Calculated properties

We ran DFT (r2SCAN) on RhPt8 (space group I4/mmm) and found that its theoretical band gap E_g is 0.00 eV.
When BaNi(PO4)2 (space group C2/m, #12) is calculated with hybrid DFT (HSE06), the theoretical band gap E_g is 2.15 eV.
We ran hybrid DFT (HSE06) on Np2O2Cl5 (space group Cmmm) and found that its theoretical band gap E_g is 0.00 eV.
We ran hybrid DFT (HSE06) on KAuNpSe3 (space group Cmcm, #63) and found that its theoretical band gap E_g is 1.37 eV.
When MgTi3O6 (space group R-3, #148) is calculated with hybrid DFT (HSE06), the theoretical band gap E_g is 1.68 eV.
When C8H19ClGaN (space group P-1, #2) is calculated with hybrid DFT (HSE06), the theoretical band gap E_g is 5.97 eV.
We ran hybrid DFT (HSE06) on Zr3Fe2Pd2As4 (space group Pm, #6) and found that its theoretical band gap E_g is 0.00 eV.
We ran hybrid DFT (HSE06) on Fe4Pd5Pt4 (space group I4/m, #87) and found that its theoretical band gap E_g is 0.00 eV.
We ran hybrid DFT (HSE06) on BaPdO3 (space group P63/mmc) and found that its theoretical band gap E_g is 3.15 eV.
We ran DFT (r2SCAN) on ordered In0.5Al0.5Sn (space group P4/mmm, #123) and found that its theoretical band gap E_g is 0.00 eV.
We ran r²SCAN+rVV10 on Na2LiBiCl6 (space group R3) and found that its theoretical band gap E_g is 4.49 eV.
When MgTi11O20 (space group Pm, #6) is calculated with hybrid DFT (HSE06), the theoretical band gap E_g is 1.25 eV.
We ran hybrid DFT (HSE06) on C18H11BrCl2N2O (space group P-1, #2) and found that its theoretical band gap E_g is 3.26 eV.
We ran DFT (r2SCAN) on SrRh2O4 (space group I4_1, #80) and found that its theoretical band gap E_g is 0.00 eV.
When NaBi2RhO6 (space group R3, #146) is calculated with hybrid DFT (HSE06), the theoretical band gap E_g is 1.12 eV.
When Ba4Cu (space group Pm-3m, #221) is calculated with DFT (r2SCAN), the theoretical band gap E_g is 0.00 eV.